DFT results

BEEF-vdW run on alpha-cristobalite BeF2 (space group P41212), neutral F interstitial, 48-atom cell finished: cell spin magnetic moment = 1 μB, maximum site-projected spin moment = 0.348 μB
SevenNet-0+D3(BJ) (machine-learned potential) run on c-BN, As dopant on a B site, 1 of 27 replaced finished: ΔE_sub = 5.3 eV
WC run on trirutile-type NiTa2O6, (001) surface, thickness t = 18.0 Å (remark: doubtful: it includes the strain energy of another functional's geometry) finished: surface formation energy = 2.6 J/m^2
DFT (r2SCAN) run on Ru5PdGa6 (space group C2/m), Zn dopant on a Ga site (next to 6 Ga, 1 Pd and 7 Ru), 1 of 12 replaced finished: density of states within about 0.4 eV of the Fermi energy = 0.653 states/eV per atom
r²SCAN+SOC run on Sn3Ge4 (space group C2/m), (001) surface, H-passivated thin film, t = 12.8 Å finished: E_vac − E_CBM = 3.9 eV
DFT (r2SCAN) run on Zr4PN2 (space group Cmcm), O dopant on a N site, 1 of 8 replaced finished: density of states within about 0.4 eV of the Fermi energy = 0.450 states/eV per atom
MACE-MPA-0 (machine-learned potential) run on Sc2Ga3AlN6 (space group C2/m) finished: lowest zone-center optical phonon frequency (negative if imaginary) = 65.71 cm-1
DFT (LDA) run on MnAsS4, sheet finished: density of states within about 0.4 eV of the Fermi energy = 0.307 states/eV per atom, degree of spin polarisation around E_F = -44.77 %, maximum site-projected spin moment = 2.372 μB